Computed values

We ran PBEsol on SiGeN2O (P2_1, no. 4) (biaxial ε∥ = +2%, (100) plane) and found that its a-axis length is 5.333 angstrom, its cell parameter along the b axis is 5.087 angstrom, its c is 5.498 angstrom, its crystallographic density Dx is 3.621 g/cm^3, its average distance from each atom to its closest neighbor is 1.705 angstrom and its minimum first-shell distance around N is 1.742 angstrom.
We ran PBE on Ca2BiTaO6 (I4/m) (at 2.5 GPa) and found that its a-axis length is 5.789 angstrom, its c is 8.445 angstrom, its crystallographic density Dx is 6.643 g/cm^3, its average distance from each atom to its closest neighbor is 2.117 angstrom, its minimum first-shell distance around O is 1.972 angstrom and its maximum distance from O to its first-shell neighbors is 2.000 angstrom.
We ran r²SCAN on Tl5Th3 (Cmcm, no. 63) and found that its a-axis length is 10.36 angstrom, its cell parameter along the b axis is 8.404 angstrom, its c is 10.47 angstrom, its crystallographic density Dx is 12.52 g/cm^3 and its average distance from each atom to its closest neighbor is 3.166 angstrom.
When Sn4GeSeTe4 (R3m, no. 160) (under an applied pressure of 4.5 GPa) is calculated with PBE, the a-axis length is 4.297 angstrom, the c is 52.80 angstrom, the crystallographic density Dx is 6.707 g/cm^3, the average distance from each atom to its closest neighbor is 2.994 angstrom, the minimum first-shell distance around Te is 2.918 angstrom and the maximum distance from Te to its first-shell neighbors is 3.142 angstrom.